Simulation summary

## substitutional Mn on Ti sites at the (131) twin boundary of C54-TiSi$_2$, area per solute 0.73 nm², axis convention a < b < c
DFT (PBEsol) results
remark: not checked against measurements
ΔE$_{seg}$ for the lowest-energy segregation site, bulk TiSi$_2$ substitutional reference (negative = attractive): -0.33 eV

## a bilayer of PtSSe (S-Pt-Se from the bottom) on PtSSe (Se-Pt-S from the bottom) sliding from AcB CaB to AcB AbC stacking, sites lettered from the bottom, anions in capitals
DFT-LDA results
remark: not checked against measurements; the LDA lacks long-range dispersion
binding energy between the layers: 16.60 meV/Å²